{"formula": "Ni4Pd4Ag", "sg": "I4/mmm", "xc": "r2SCAN", "remark": "the magnetic order is undecided", "maximum magnetic moment on an individual atom [Bohr magnetons]": 0.92, "magnetisation μ0M [T]": 0.39, "Fermi-level spin polarization magnitude [%]": 43, "energy of the lowest non-ferromagnetic order relative to the ferromagnetic state [meV per magnetic atom]": 0.0}